Simulation summary

an adlayer of CO on Si-terminated HfSi(210) (axes b < c < a), 1.07 nm² cell | r²SCAN+rVV10//rev-vdW-DF2 (remark: not checked against measurements; a forced packing, past saturation) | E_ads per adsorbate at 15.0 nm⁻² (average, negative = bound) -0.70 eV
overlayer of CH3 on the Mo/N-terminated (001) surface of β-Mo2N, 1.08 nm² surface supercell | rev-vdW-DF2 (remark: not checked against measurements; the surface itself rearranges) | E_ads per adsorbate at 13.0 nm⁻² (average, negative = bound) -1.26 eV